r²SCAN run on isokite (CaMg(PO₄)F) finished: bulk modulus B_0 = 103 GPa
r2SCAN+rVV10 run on C₃₂H₃₂CuN₂O₁₀ (P1̄) finished: elastic stiffness C45 = -3.5 GPa, elastic stiffness C46 = 2.6 GPa, elastic stiffness C56 = -0.4 GPa
r2SCAN shifted to the HSE06 gap+SOC run on Ba₃Sc₂Bi₄ (C2/m) finished: principal refractive index at 589 nm (axis inclined 27° to c) = 3.08, refractive index at 589 nm in a direction 59° from the a axis = 3.23, refractive index along the b axis at 589 nm = 3.63
r²SCAN run on Sc₄NiRh₂ (R3̄m) finished: wavelength of the dip in R(λ) = 460 nm, reflectance R(λ_dip) = 34 %
r²SCAN run on LaYPt₄In₂ (P6̄m2) finished: mean atomic volume = 21.1 Å³ per atom
r²SCAN run on Sc₅Al₂ (R3̄m) finished: DOS at E_F = 0.85 per eV per atom
r²SCAN run on Nb3Pt2N (P4132) finished: average Nb Bader charge = 1.37 e, average Pt Bader charge = -1.20 e, average N Bader charge = -1.71 e
r²SCAN run on SrRh₂Si (P6₃/mmc) finished: electric field gradient V_zz at Rh = -7.43 ×10²¹ V/m², η of the EFG at Rh = 0.87
r²SCAN run on Ag₄HfF₁₀ (I4/m) finished: Curie point T_c = 59 K, T_MFA = 189 K, Curie–Weiss temperature = 189 K, energy span of the magnon dispersion = 351 meV
r²SCAN run on Y₂Mg₇ (Cmcm) finished: reflectivity for light of wavelength 450 nm = 62 %, reflectivity for light of wavelength 550 nm = 66 %, reflectivity for light of wavelength 633 nm = 70 %, reflectivity for light of wavelength 650 nm = 70 %
r²SCAN run on Y2Rh4Ge3 (Cmce) finished: 400–700 nm absorption cross section per volume of a sphere in water in the small-particle limit = 15 μm²/μm³, 700–1350 nm absorption cross section per volume of a sphere in water in the small-particle limit = 5.5 μm²/μm³
r2SCAN+rVV10 run on Cs₂H₂Po (C2/c) finished: hull distance = 0.0 meV atom⁻¹, cohesive energy (E_coh) = 2.43 eV/atom, crystallographic density D_x = 4.36 g/cm³, formation energy per atom including spin-orbit coupling = -0.654 eV/atom